Calculated properties

crystal, symmetry, functional, Nb 4d orbital occupancy per atom, occupied Nb 4d band center relative to the Fermi level [eV], Mo 4d orbital occupancy per atom, occupied Mo 4d band center relative to the Fermi level [eV], Sn 5s orbital occupancy per atom, occupied Sn 5s band center relative to the Fermi level [eV]
Nb6MoSn, Pm-3, r²SCAN, 4.3, -1.96, 5.2, -1.98, 1.2, -8.62